Calculated properties

At the LDA+U level, In4Nb2VPO16 (Imm2) (remark: doubtful: it includes the strain energy of another functional's geometry) shows an enthalpy of mixing ΔH_mix from the Amm2 end members In2NbVO8 and In2NbPO8 of 3.657 meV per atom.